Calculated properties

Ca4P2S (Cmmm)
functional: r²SCAN
shear elastic modulus: 24 GPa
elastic modulus: 61 GPa

SbSeBr (antimony selenobromide) (P-3m1, trigonal)
functional: r²SCAN+D4
shear elastic modulus: 12 GPa
elastic modulus: 31 GPa

O1 Se3 Si1 (P3₁, trigonal)
functional: r²SCAN+rVV10
shear elastic modulus: 6 GPa
elastic modulus: 15 GPa

In3 Ir1 (Pnma, orthorhombic)
functional: r²SCAN
shear elastic modulus: 40 GPa
elastic modulus: 107 GPa

Al3 In4 Mg1 N12 Sb1 Sn1 Zn2 (P1, triclinic)
functional: r²SCAN+rVV10
shear elastic modulus: 76 GPa
elastic modulus: 196 GPa

In3 Pd3 Rh1 Zn1 (R-3m, rhombohedral)
functional: r²SCAN
shear elastic modulus: 33 GPa
elastic modulus: 92 GPa

B18 Ti8 V1 (P6/mmm, hexagonal)
functional: r²SCAN
shear elastic modulus: 266 GPa
elastic modulus: 597 GPa

La12 Pd12 Sn11 Ti1 (Amm2, orthorhombic)
functional: r²SCAN
shear elastic modulus: 37 GPa
elastic modulus: 98 GPa

Sm₄(HO₂)(SeO₃)₄(OH)₃·4H₂O (P1, triclinic)
functional: r²SCAN+rVV10
shear elastic modulus: 25 GPa
elastic modulus: 64 GPa

K4Bi3SbO12 (P-1)
functional: r²SCAN
shear elastic modulus: 28 GPa
elastic modulus: 74 GPa

Mg3 O1 Si1 (P4/mbm, tetragonal)
functional: r²SCAN+rVV10
shear elastic modulus: 70 GPa
elastic modulus: 165 GPa

Ge1 Se3 Sr2 Th2 (I4/mmm, tetragonal)
functional: r²SCAN
shear elastic modulus: 41 GPa
elastic modulus: 103 GPa